Simulation summary

- amorphous In-Zn mixed oxide with a molar In-to-Zn ratio of 5:1, O atom (neighbours In at 2.09 Å (which has 6 O), In at 2.11 Å (6 O), In at 2.19 Å (5 O); 3.45 Å from the defect) at an O vacancy (charge 0; the missing O was bonded to 4 In; nearest metals In at 2.1 Å, In at 2.2 Å, In at 2.6 Å, In at 2.7 Å and Zn at 3.3 Å), 1 eV line broadening, absolute energy scale set by the measured peak of ZnO: r2SCAN with half a core hole (remark: not checked against measurements; a learned potential made the glass; the structure isn't a minimum in HSE06) peak cross-section of the O K-edge absorption (1st of 3 peaks) 0.92 Mb, peak cross-section of the O K-edge absorption (2nd of 3 peaks) 0.69 Mb, peak cross-section of the O K-edge absorption (3rd of 3 peaks) 0.90 Mb
- amorphous Ga-Zn mixed oxide with a molar Ga-to-Zn ratio of 5:1, O atom (neighbours Ga at 1.84 Å (which has 4 O), Ga at 1.87 Å (4 O), Ga at 1.88 Å (5 O); 1.93 Å from the defect) at an O vacancy (charge +2; the missing O was bonded to 3 Ga; nearest metals Ga at 2.0 Å, Ga at 2.1 Å, Ga at 2.7 Å, Ga at 2.9 Å and Ga at 3.3 Å), 1 eV line broadening, absolute energy scale set by the measured peak of ZnO: LAK with a full core hole on r2SCAN geometries (remark: not checked against measurements; a learned potential made the glass; includes a lasting rearrangement of the glass) peak cross-section of the O K-edge absorption (1st of 3 peaks) 0.97 Mb, peak cross-section of the O K-edge absorption (2nd of 3 peaks) 1.17 Mb, peak cross-section of the O K-edge absorption (3rd of 3 peaks) 0.34 Mb